compound & space group & system & method & remark & result \\
\hline
VO2 & P-1 & (100) surface, 4.6 Å film & r²SCAN & - & mean nearest-neighbour distance 1.702 Å; geometric slab thickness excluding atomic radii 2.851 Å; minimum interatomic distance 1.678 Å \\
HfS$_{2}$Te$_{2}$V & P2/m, no. 10 & two-dimensional crystal, 1 layer & rev-vdW-DF2 & - & mean nearest-neighbour distance 2.547 Å; vertical height h between the lowest and highest atoms 3.882 Å; a-axis length 3.521 Å; b-axis lattice constant 6.193 Å \\
InPt$_{2}$Y(010) & P2$_{1}$/m, no. 11 & 10.9 Å film & r²SCAN & - & mean nearest-neighbour distance 2.785 Å; geometric slab thickness excluding atomic radii 8.861 Å; minimum interatomic distance 2.737 Å \\
Ir4Zn5 & - & (110) film, about 11 Å thick ({100} on the underlying cubic axes), with Ga for the outermost Zn & GGA-PBEsol & - & mean nearest-neighbour distance 2.545 Å; vertical height h between the lowest and highest atoms 10.09 Å; substituent–host NN distance in the slab 2.543 Å \\
Al$_{3}$BaZn & - & (100)-oriented film, about 13 Å thick, with Ga for the outermost Zn & GGA-PBEsol & - & mean nearest-neighbour distance 2.807 Å; vertical height h between the lowest and highest atoms 11.56 Å; substituent–host NN distance in the slab 2.614 Å \\
Ir$_{2}$RuSi$_{2}$(10-11) & P-3m1, no. 164 & 11.4 Å film & r²SCAN & - & mean nearest-neighbour distance 2.371 Å; geometric slab thickness excluding atomic radii 10.77 Å; minimum interatomic distance 2.287 Å \\
Ti2Co6B & Fm-3m & (111) surface, 12.5 Å film & r²SCAN & doubtful & mean nearest-neighbour distance 2.055 Å; geometric slab thickness excluding atomic radii 10.63 Å; minimum interatomic distance 1.909 Å \\
ClCsO$_{3}$(11-20) & R3m, no. 160 & 9.5 Å film & r²SCAN & - & mean nearest-neighbour distance 1.826 Å; geometric slab thickness excluding atomic radii 8.612 Å; minimum interatomic distance 1.483 Å \\